Simulation summary

crystal & space group & method & remark & net magnetization [μB/atom] \\
\hline
PaPtGa & No. 189 & DFT (r2SCAN) & the magnetic order is undecided & 0.28 \\
Rb6Cr5S8 & No. 107 & DFT (r2SCAN) & the magnetic order is undecided & 0.21 \\